How well do first-principles methods describe NbTe2 (R-3m)?

Density: calculated: r²SCAN+rVV10 7.01 g/cm³ | lab: 7.62 g/cm³ (rhombohedral, distorted octahedral)